First-principles data

crystal; case; functional; remark; result
non-polar orthorhombic (Pbcn) HfO2 with Te on 12.5% of the cation sites; stress-free, one quasi-random Hf28Te4O64 cell; GGA-PBEsol; not checked against measurements; "shortest pseudocubic lattice parameter 4.986 Å; pseudocubic lattice parameter b_pc, with a_pc ≤ b_pc ≤ c_pc 5.209 Å; longest pseudocubic axis 5.635 Å"
Ru at the Mo(001)/TiN(001) coincidence interface; one solute atom per 0.79 nm², matched at 8:9 surface cells, rotated by 45°, TiN strained by -0.7% and -0.7%; GGA-PBEsol; "the same calculation in r2SCAN missed its lab check; an idealized interface, with no sites tried inside the TiN"; Δ(2γ_int) per solute atom in the Rice-Wang model, solute on the TiN fracture surface (negative = embrittling) 4.54 eV
O on B's site beside a vacancy of N in free-standing monolayer h-BN; -; HSE06 hybrid DFT; "the same atoms are lower as another defect; the conduction band edge is a weakly bound state; a charge is only barely stable; such values missed their lab check"; donor ionization energy (+/0) 5.58 eV
O vacancy near an interface of the Hf0.5Zr0.5O2/SiO2/Si(001) stack; 0.9 Å into the amorphous Hf0.5Zr0.5O2 from interface 3, the second interface of SiO2 with Hf0.5Zr0.5O2, at a site bonded to 1 Si + 2 Zr; TASK; "one site in one model; the same calculation in HSE06 missed its lab check"; effective Hubbard correlation energy U of the defect at charge 0 1.65 eV
the gas-phase reaction SiH2(NHtBu)2 → SiH(NHtBu)2 + H; -; a collision-limit estimate on ωB97M-V//PBE0-D3(BJ); not checked against measurements; "upper bound on log10(k∞/s⁻¹) at 200 °C -26.8; upper bound on log10(k∞/s⁻¹) at 300 °C -19.1; upper bound on log10(k∞/s⁻¹) at 400 °C -13.8"
CHCHC(ads) on RuAl(100) with Al termination; -; optB88-vdW//rev-vdW-DF2; the same calculation in rev-vdW-DF2 missed its lab check; energy of formation from CH4(g) and H2(g) 4.11 eV
NH3* + Br* → NH2* + HBr* on Si-terminated NbSi2(10-12); -; r2SCAN+rVV10//rev-vdW-DF2; the same calculation in rev-vdW-DF2 missed its lab check; activation energy E_a (reference: reactants adsorbed separately) 1.37 eV
adsorbed COOH on W(110); -; rev-vdW-DF2; this method missed its lab check; ΔE_f (vs. H2O(g), CH4(g), H2(g)) 0.47 eV
a free-standing (-101) film of 8 cation layers cut from monoclinic (P21/c) ZrO2; at +3% biaxial strain, bare; r2SCAN+rVV10; not checked against measurements; "ECoN in cation layer 1 from the surface (mean of both sides) 4.8; ECoN in cation layer 2 from the surface (mean of both sides) 6.5; ECoN in cation layer 3 from the surface (mean of both sides) 6.9; ECoN in cation layer 4 from the surface (mean of both sides) 6.6"
a-Si3N4 with 4.3 NH2/nm² and 4.3 NH/nm²; "reaction Ru(tmm)(CO)3 → Ru(tmm)(CO)2* + CO (Ru(tmm)(CO)3 = tricarbonyl(trimethylenemethane)ruthenium) at a full inhibitor layer of butyltrihydroxysilane (bound by Si(nBu)(OH)3 + NH2* → SiC4H11O3* + NH3; 3.4 per nm²), less one molecule per cell,, 1.16 nm² cell, gas at 10 Pa"; transition-state theory on r2SCAN+rVV10; "not checked against measurements; its edge-sharing tetrahedra may be unusually reactive; one patch of a glass that a learned potential made; the reference layer relaxed to a lower form; the slab has a lower form; with estimated vibrations"; "log10 of the pre-exponential factor for the reaction from the adsorbed state in s⁻¹ at 250 °C 13.5; log10(k/s⁻¹) from the adsorbed state at 250 °C -7.6"
interstitial F at the (112)[1-10] symmetric tilt grain boundary in C11b MoSi2; 1.22 solute atoms per nm²; GGA-PBEsol; not checked against measurements; segregation energy at the most favourable site relative to the corresponding bulk MoSi2 site, negative if bound -3.38 eV
ZnEt2 adsorbed on θ-TaN(0001), with a full layer of NH in the places of the next N; coverage 1.12 per nm², intact; r2SCAN+rVV10; an idealized termination; "net charge of the adsorbed species by Bader partitioning -0.01 e; work function change upon adsorption 0.09 eV"
gaseous Ru(allyl)Br(CO)3; name: (allyl)bromotricarbonylruthenium; ωB97X-D3(BJ); -; "smallest angle between two Ru–C bonds at the same Ru atom 94 deg; maximum C–Ru–C valence angle 99 deg; smallest C-Ru-allyl angle 94 degrees; largest C-Ru-allyl angle 130 degrees"
C on Si's site near the interface of nitrided SiO2 on the polar faces of 4H-SiC; 5.8 Å into the 4H-SiC from interface 1, the Si face, (0001), of 4H-SiC against nitrided SiO2, at a site bonded to 4 C; HSE06 hybrid DFT; one site in one model; "net spin magnetic moment in charge state +2 0.00 μ_B; length of the shortest bond formed by the C atom, with C, in the +2 charge state 1.502 Å; Q(C) from IAO analysis, charge state +2 0.17 e"
InGaZnO4 quenched into the amorphous state at 3 K ps⁻¹; O atom (neighbours Ga at 1.88 Å (which has 5 O), Zn at 1.97 Å (4 O), Zn at 2.12 Å (4 O), Zn at 2.13 Å (4 O)), defect-free, quenched sample 1, 1 eV broadening, energy scale calibrated to ZnO's measured peak; r2SCAN with a full core hole; "such values missed their lab check; a learned potential made the glass"; "leading-edge position of the O K-edge XAS at σ_abs = 0.25 Mb 532.43 eV; centre of gravity of the oxygen K-edge X-ray absorption spectrum over 528–548 eV 538.50 eV; energy of the 1st of 3 peaks in the oxygen K-edge X-ray absorption spectrum 534.3 eV; O K-edge absorption peak energy (2nd of 3 peaks) 537.7 eV; O K-edge absorption peak energy (3rd of 3 peaks) 543.4 eV"
decomposition of chemisorbed or physisorbed H2O to surface-bound OH and H on Al/Sc-terminated Al3Sc(111); -; r2SCAN+rVV10//rev-vdW-DF2; not checked against measurements; ΔE_r (each adsorbed species calculated separately) -1.28 eV